Calculated properties

Hf2BC3 [Imm2] / MACE-MPA-0 (machine-learned potential) (remark: doubtful: the cell and its end members may not have kept one structure) / excess enthalpy over a mechanical mixture of P6/mmm HfB2 and P6/mmm HfC2: -135.1 meV per atom
Hf2B3C [Imm2] / PBEsol (remark: doubtful: the cell and its end members may not have kept one structure) / excess enthalpy over a mechanical mixture of P6/mmm HfB2 and P6/mmm HfC2: 63.87 meV per atom